compound & symmetry & case & theory & result \\
\hline
Ba$_4$In$_2$O & I4$_1$/amd, tetragonal & bismuth-for-indium substitution (BiIn), 1 in 8 & r2SCAN+SOC & electronic density of states near the Fermi level (within about 0.4 eV) 0.366 states/eV per atom \\
Ti$_5$Se$_4$ & I4/m, tetragonal & sulfur-for-selenium substitution (SSe), 1 in 12 & DFT (LDA) & electronic density of states near the Fermi level (within about 0.4 eV) 0.787 states/eV per atom \\
Sc$_3$Hf$_2$Sb$_3$ & P6$_3$/mcm, hexagonal & germanium-for-antimony substitution (GeSb), 1 in 12 & mBEEF & electronic density of states near the Fermi level (within about 0.4 eV) 0.642 states/eV per atom \\
Co$_5$IrPd$_6$ & Cm, monoclinic & far pair & BEEF-vdW & electronic density of states near the Fermi level (within about 0.4 eV) 1.127 states/eV per atom; degree of spin polarisation around E$_F$ -50.18 %; total spin moment m$_s$ of the cell 23.89 μ_B; highest spin moment of any atom 2.007 μ_B \\
Mg$_3$Pt$_3$Al$_2$ & P6$_3$/mcm, hexagonal & tin-for-aluminum substitution (SnAl), 1 in 8 & optB88-vdW & electronic density of states near the Fermi level (within about 0.4 eV) 0.332 states/eV per atom \\
Ni$_3$InSnSe$_2$ & R$\bar{3}$m, rhombohedral & - & DFT (LDA) & electronic density of states near the Fermi level (within about 0.4 eV) 0.548 states/eV per atom \\
cubic PdSe$_2$ & - & lead-for-palladium substitution (PbPd), 1 in 8 & HISS & electronic density of states near the Fermi level (within about 0.4 eV) 0.410 states/eV per atom \\
Pt$_3$AuAs$_8$ & R$\bar{3}$, rhombohedral & neutral arsenic vacancy (VAs) (next to 1 As and 3 Pt), 24-atom cell & DFT-PBEsol & electronic density of states near the Fermi level (within about 0.4 eV) 0.307 states/eV per atom \\
Si$_2$Te$_3$ & - & free-standing 2D crystal & DFT-HSE06 & electronic density of states near the Fermi level (within about 0.4 eV) 0.309 states/eV per atom \\
SrTiSn$_3$ & P6$_3$/mmc, hexagonal & - & DFT-HSE06 & electronic density of states near the Fermi level (within about 0.4 eV) 0.507 states/eV per atom \\
ZrSi$_2$ & C2/c, monoclinic & nickel-for-silicon substitution (NiSi) (next to 2 Si and 6 Zr), 1 in 20 & DFT-r2SCAN & electronic density of states near the Fermi level (within about 0.4 eV) 0.269 states/eV per atom \\
Ga$_4$Al$_4$N$_7$As & Cm, monoclinic & silicon-for-aluminum substitution (SiAl) (site 1 of 4), 1 in 8 & DFT-r2SCAN & electronic density of states near the Fermi level (within about 0.4 eV) 0.084 states/eV per atom \\